DFT results

Experiment gives Cs2Mn(SeO4)2·6H2O (P21/c) a density of 3.008 g/cm³ (single crystal, 293 K). According to r2SCAN+U, Tutton salt Cs2Mn(SeO4)2·6H2O has a hull distance of 0.0 meV/atom and a volumetric mass density of 3.03 g/cm³.
According to DFT-r2SCAN, Ti6InC (space group R-3) has a saturation magnetisation μ_0M_s of 0.072 T and a spin polarization P at the Fermi energy of 7 %.
At the DFT-r2SCAN level, CrAgAu6 (space group P4/mmm) shows a DOS at EF of 0.28 per eV per atom.
According to DFT-r2SCAN, CaMgGa (space group Pnma) has a real part of the relative permittivity at 633 nm of -13 and an absorptive part ε2 of the complex permittivity for 633 nm light of 25.
According to DFT-r2SCAN, Y4As3S (space group I4/mmm) has an Im ε_inter at ħω = 0.5 eV of 6.0, an Im ε_inter at ħω = 0.75 eV of 1.6, an Im ε_inter at ħω = 1 eV of 0.67, an Im ε_inter at ħω = 1.25 eV of 0.42, an Im ε_inter at ħω = 1.5 eV of 1.1 and an Im ε_inter at ħω = 2 eV of 4.9.
At the r2SCAN + SOC level, Cs2KAlH6 (space group Fm-3m) shows a spin splitting of the valence band of 0.00 meV, a coefficient α of the SOC-induced valence-band spin splitting of 0.00 eV Å, a SOC-induced conduction-band spin splitting of 0.00 meV and a conduction-band spin-splitting coefficient α of 0.00 eV Å.
At the r2SCAN+rVV10 level, BaSrPdGa (space group R3m) shows a magnitude of the Sr quadrupole coupling constant of 7.56 MHz, a highest nuclear quadrupole resonance frequency of strontium of 1.26 MHz, a principal EFG component Vzz at the Pd site of 9.08 ×10²¹ V/m², a η of the EFG at Pd of 0.00, a magnitude of the Pd quadrupole coupling constant of 145 MHz and a highest nuclear quadrupole resonance frequency of palladium of 43.5 MHz.
According to DFT-r2SCAN, BaAgIn3 (space group I4mm) has a formation energy per atom of -0.47 eV/atom.
At the r2SCAN+rVV10 level, AlNb4Te4Se4 (space group F-43m) shows a total spin magnetic moment with spin-orbit coupling of 1.00 μB per formula unit.
At the r2SCAN+U+rVV10 level, CsCuMnBr6 (space group P1) shows a number of electrons in occupied 5p states per Cs atom of 6.0, a band center ε_5p − E_VBM of occupied Cs states of -6.99 eV, a number of electrons in occupied 3d states per Cu atom of 9.5, a band center ε_3d − E_VBM of occupied Cu states of -3.35 eV, a number of electrons in occupied 3d states per Mn atom of 5.1 and a band center ε_3d − E_VBM of occupied Mn states of -3.95 eV.
According to DFT-HSE06, Sr2La4Mg2RuO12 (space group P4/nmm) has a calculated band gap of 0.00 eV.
According to DFT-r2SCAN, Sr2NiPt4Ge3 (space group P-4m2) has a number of electrons in occupied 3d states per Ni atom of 8.8, a barycentre of the filled part of the Ni 3d band referenced to the Fermi energy of -1.63 eV, a number of electrons in occupied 5d states per Pt atom of 9.1, a barycentre of the filled part of the Pt 5d band referenced to the Fermi energy of -3.71 eV, a number of electrons in occupied 4s states per Ge atom of 1.5 and a barycentre of the filled part of the Ge 4s band referenced to the Fermi energy of -9.16 eV.